{"compound": "hexagonal WPF", "space_group": "P-6m2", "system": "at 1 GPa", "method": "PBE+D3(BJ)", "volume [Å³ per atom]": 14.4}
{"compound": "In2TeSe", "space_group": "R3m", "method": "PBE+D3(BJ)", "shear modulus (Hill average) [GPa]": 14.29, "Young's modulus (Hill average) [GPa]": 36.05, "elastic constant C11 [GPa]": 56.63, "elastic constant C12 [GPa]": 17.71, "elastic constant C13 [GPa]": 13.00, "elastic constant C33 [GPa]": 34.19}
{"compound": "alpha-NaOH", "space_group": "Cmcm", "system": "-1.5% uniaxial strain along [100], other dimensions held", "method": "WC", "remark": "doubtful", "hole mass (harmonic mean over directions) [m_e]": 2.190}
{"compound": "orthorhombic Mo3VS2Te6", "space_group": "Pmm2", "method": "DFT-LDA", "remark": "doubtful", "density of states within about 0.4 eV of the Fermi level [states/eV per atom]": 0.346}